Computed values

1. hafnium zirconium oxide (HfZrO4) (No. 7), La_Zr–H_i center, polar orthorhombic phase, Hf and Zr in alternate (001) planes, charge +1, spin 1/2, about C1 symmetry, nucleus: Zr with 7 O at 2.02 to 2.27 Å, 2.12 Å from the atom with the most spin: hybrid DFT (HSE06) (remark: a lower, rearranged state exists; the isotropic part is numerically unsure by about 3 MHz; the isotropic part lacks core polarization) smallest-magnitude principal value of the ⁹¹Zr hyperfine tensor 14.7 MHz, zirconium-91 principal hyperfine coupling (intermediate in magnitude) 16.6 MHz, A(⁹¹Zr) principal value (largest in magnitude) 17.7 MHz
2. monoclinic ZrO2 (No. 14), Ca_Zr defect, charge -1, spin 1/2, about C1 symmetry, nucleus: Zr with 7 O at 2.05 to 2.24 Å, 2.22 Å from the atom with the most spin: hybrid DFT (HSE06) (remark: this charge is never the stable one; the isotropic part is numerically unsure by about 3 MHz; the isotropic part lacks core polarization) smallest-magnitude principal value of the ⁹¹Zr hyperfine tensor 8.91 MHz, zirconium-91 principal hyperfine coupling (intermediate in magnitude) 9.71 MHz, A(⁹¹Zr) principal value (largest in magnitude) 10.9 MHz